{"formula": "substitutional B atom in the top layer of Ru(0001)", "xc": "rev-vdW-DF2", "B z-coordinate relative to the top atoms of the clean slab (positive towards vacuum) [Å]": -0.51, "B offset from the lattice site [Å]": 0.51, "nearest B–Ru separation [Å]": 2.19, "Bader effective charge of B [e]": -0.17, "largest host-lattice atomic displacement u_max [Å]": 0.04}
{"formula": "substitutional B atom in the top layer of Cu(110)", "xc": "rev-vdW-DF2", "B z-coordinate relative to the top atoms of the clean slab (positive towards vacuum) [Å]": -0.59, "B offset from the lattice site [Å]": 0.68, "nearest B–Cu separation [Å]": 2.03, "Bader effective charge of B [e]": -0.20, "largest host-lattice atomic displacement u_max [Å]": 0.29}
{"formula": "B in place of one Ti atom 0.2 Å below the Si/Ti-terminated Ti5Si3(0001) surface", "case": "B relaxes off the site", "xc": "rev-vdW-DF2", "B z-coordinate relative to the top atoms of the clean slab (positive towards vacuum) [Å]": -1.20, "B offset from the lattice site [Å]": 1.97, "nearest B–Ti separation [Å]": 2.17, "nearest B–Si separation [Å]": 2.22, "Bader effective charge of B [e]": -1.40, "largest host-lattice atomic displacement u_max [Å]": 0.78}
{"formula": "B substituted for one Mo atom 4.6 Å beneath the Mo/Si-terminated tetragonal MoSi₂(110) surface", "case": "B relaxes off the site", "xc": "rev-vdW-DF2", "remark": "metastable, as the impurity lies lower away from the site", "B z-coordinate relative to the top atoms of the clean slab (positive towards vacuum) [Å]": -3.80, "B offset from the lattice site [Å]": 1.31, "nearest B–Si separation [Å]": 2.01, "nearest B–Mo separation [Å]": 2.25, "Bader effective charge of B [e]": -1.29, "largest host-lattice atomic displacement u_max [Å]": 0.26}